Calculated properties

[HISS] (100)-oriented Pd8SbSe2 surface (space group C2/m, No. 12), 7.0 Å film: electronic density of states near the Fermi level (within about 0.2 eV) = 0.247 states/eV per atom
[DFT-PBEsol] (001)-oriented Sc5Co2 surface (space group C2/c, No. 15), 9.5 Å film: electronic density of states near the Fermi level (within about 0.2 eV) = 1.078 states/eV per atom
[optB88-vdW] (110)-oriented SrMg2Y surface (space group P4/mmm, No. 123), 13.9 Å film: electronic density of states near the Fermi level (within about 0.2 eV) = 1.259 states/eV per atom
[DFT (LDA)] ZnAl3 (space group C2/m, No. 12): electronic density of states near the Fermi level (within about 0.2 eV) = 0.369 states/eV per atom, average electron speed at the Fermi level = 11.07 10⁵ m/s
[DFT-PBEsol] (100)-oriented CoPtPdNi surface (space group I-4m2, No. 119), 3.8 Å film: electronic density of states near the Fermi level (within about 0.2 eV) = 1.557 states/eV per atom, spin polarisation of the electronic states near the Fermi level = -72.03 %, maximum local spin moment = 2.056 Bohr magnetons
[hybrid DFT (HSE06)] La2Co2Ge2N (space group C2/m, No. 12): electronic density of states near the Fermi level (within about 0.2 eV) = 0.591 states/eV per atom
[hybrid DFT (HSE06)] (001)-oriented RhPt2Pd8 surface (space group C2/m, No. 12), 17.7 Å film: electronic density of states near the Fermi level (within about 0.2 eV) = 1.112 states/eV per atom
[hybrid DFT (HSE06)] (010)-oriented PdCu5Zn6 surface (space group Cmmm, No. 65), 17.2 Å film: electronic density of states near the Fermi level (within about 0.2 eV) = 0.257 states/eV per atom
[DFT (r2SCAN)] Mg5In4Al (space group P4/mmm), (110) surface, 9.0 Å film: electronic density of states near the Fermi level (within about 0.2 eV) = 0.394 states/eV per atom
[hybrid DFT (HSE06)] (100)-oriented Ca8Ga2Si surface (space group C2/m, No. 12), 8.5 Å film: electronic density of states near the Fermi level (within about 0.2 eV) = 0.592 states/eV per atom
[DFT (r2SCAN)] CrRu2Zn (space group P4/mmm): electronic density of states near the Fermi level (within about 0.2 eV) = 0.791 states/eV per atom, average electron speed at the Fermi level = 3.239 10⁵ m/s
[hybrid DFT (HSE06)] (100)-oriented SrLa5Au6 surface (space group Cmmm, No. 65), 7.9 Å film: electronic density of states near the Fermi level (within about 0.2 eV) = 0.639 states/eV per atom
[vdW-DF2] (100)-oriented HfMoGe surface (space group Pnma, No. 62), 7.0 Å film: electronic density of states near the Fermi level (within about 0.2 eV) = 0.746 states/eV per atom
[DFT-PBEsol] RuIr3 (space group P4/mmm): electronic density of states near the Fermi level (within about 0.2 eV) = 0.900 states/eV per atom, average electron speed at the Fermi level = 6.414 10⁵ m/s
[BEEF-vdW] ScPtNiGa (space group P-6m2), (11-20) surface, 8.3 Å film: electronic density of states near the Fermi level (within about 0.2 eV) = 0.642 states/eV per atom
[DFT (LDA)] (100)-oriented Nb3Al2 surface (space group P4/mbm, No. 127), 17.4 Å film: electronic density of states near the Fermi level (within about 0.2 eV) = 0.651 states/eV per atom
[optB88-vdW] SrRh2Sn2 (space group P4/nmm), (100) surface, 4.5 Å film: electronic density of states near the Fermi level (within about 0.2 eV) = 0.556 states/eV per atom
[r2SCAN+SOC] AuAgIn (space group I4mm), (110) surface, 7.6 Å film: electronic density of states near the Fermi level (within about 0.2 eV) = 0.365 states/eV per atom
[mBEEF] TaSnS4 (space group C2/m, No. 12), two-dimensional crystal, 2 layers: electronic density of states near the Fermi level (within about 0.2 eV) = 0.403 states/eV per atom
[DFT (r2SCAN)] (110)-oriented CaY2Ru surface (space group P4/mmm, No. 123), 7.2 Å film: electronic density of states near the Fermi level (within about 0.2 eV) = 1.077 states/eV per atom
[r2SCAN+SOC] (10-11)-oriented Ir2Rh surface (space group P-3m1, No. 164), 11.0 Å film: electronic density of states near the Fermi level (within about 0.2 eV) = 1.172 states/eV per atom
[DFT (r2SCAN)] Co2Ga2Ge (space group P-3m1), (10-10) surface, 10.2 Å film: electronic density of states near the Fermi level (within about 0.2 eV) = 0.734 states/eV per atom
[DFT (r2SCAN)] (100)-oriented Hf2Ni2Au surface (space group P4/mbm, No. 127), 6.9 Å film: electronic density of states near the Fermi level (within about 0.2 eV) = 0.633 states/eV per atom
[DFT-PBEsol] Y2RuF2 (space group I4/mmm), (100) surface, 12.2 Å film (remark: doubtful): electronic density of states near the Fermi level (within about 0.2 eV) = 0.219 states/eV per atom